DFT results

At the HSE06 level, a C–Mg defect pair (C(Si)–Mg(Si)) in 4H-CSi (4H polytype, charge -1, spin 1/2, on the quasi-cubic site of Si and the quasi-cubic site of Si, about C1 symmetry) shows a net spin magnetization summed over all C sites of 0.91 electrons, a net spin magnetization summed over all Mg sites of 0.06 electrons and a net spin magnetization summed over all Si sites of 0.04 electrons.